Simulation summary

When LaAlAs2O6 [R-3, No. 148] is calculated with r²SCAN, the hole mass (harmonic mean over directions) is 2.012 m_e.

We ran r²SCAN on K2TaRuO6 [Fm-3m] (remark: not the ground state) and found that its net magnetic moment is 0.3 μB/atom.

We ran revTPSS on GaBAs2 [R3m] and found that its volume is 18 Å³/atom.

When yttrium(III) hydride (YH3) [Pmmn, No. 59] is calculated with HLE17, the mean electron effective mass is 0.56 m_e.

When C8H6I4 [P-1] is calculated with HSE06+D3(BJ) (remark: doubtful: it includes the strain energy of another functional's geometry), the formation energy is 0.0 eV/atom.

We ran r²SCAN on LiAgVF6 [P312] (on the lattice of NaLiVF6) and found that its density of states within about 0.2 eV of the Fermi level is 0.665 states/eV per atom, its spin polarisation near the Fermi level is 100 % and its largest spin moment on one atom is 1.159 μB.

We ran RPA@r2SCAN on TiHfCN [R3m, No. 160] and found that its formation energy is -1.4 eV/atom.

When AgP3O8 [C2/m, No. 12] is calculated with TPSS, the mean electron effective mass is 0.57 m_e.

When In7P5As2 [I-4m2, No. 119] (under biaxial strain of +3% in the (100) plane) is calculated with GFN1-xTB (tight binding), the energy relative to the unstrained cell is 15.14 meV/atom and the mean in-plane stress, positive in tension is 2.998 GPa.

When Sc3CoPt2 [P4/mmm] (at 12 GPa) is calculated with LDA (VWN) (remark: doubtful), the largest spin moment on one atom is 0.133 μB.

We ran r2SCAN+D3(BJ) on Zr2Sn3Se10 [C2/m, No. 12] (uniaxial [010] strain of +1.6%, laterally clamped) and found that its energy relative to the unstrained cell is 2.275 meV/atom and its uniaxial stress, positive in tension is 1.767 GPa.

When ZrPd5Ga [P4/mmm, No. 123] (uniaxial strain ∥ [001]: -2%) is calculated with HSE06, the volume is 16 Å³/atom.

We ran HSE06 on Ge4Sn2S3Te3 [P3m1, No. 156] and found that its calculated band gap is 0.2 eV.

When BeCd5S4Te2 [P3m1, No. 156] is calculated with r²SCAN, the formation energy is -0.7 eV/atom.

When Ag2TiWO6 [R3, No. 146] is calculated with PBEsol, the volume is 13 Å³/atom.

When ordered NaInAs0.75P0.25 [P1, No. 1] is calculated with LDA (remark: doubtful: it includes the strain energy of another functional's geometry), the formation energy is -0.3 eV/atom.